Within r2SCAN+rVV10, a free-standing (001) film of 2 cation layers cut from polar orthorhombic (Pca21) HfO2 (polar axis c, with 1 × (F⁻ added on the positive face and O replaced by F on the negative face) per 26 Å² cell, faces named by its polarization as cut) (remark: not checked against measurements; the film left that phase as it relaxed, and what it became depends on the search) is found to have a ⟨M–O⟩ bond length of 4-coordinated O at the negative polar (P⁻) termination of 2.21 Å and a mean net atomic charge from Bader analysis for oxygen bonded to 4 cations on the face at the negative end of the polarisation of -1.34 e.

Within PBEsol ΔSCF on r2SCAN geometries, the S(O)–Hᵢ center in quartz (SiO₂) [P3₂21, #154] (charge -1, atom: O with 2 Si at 1.58 to 1.64 Å, 2.2 Å from the defect) (remark: such values missed their lab check) is found to have an O 1s BE shift vs. pristine crystal of -1.77 eV.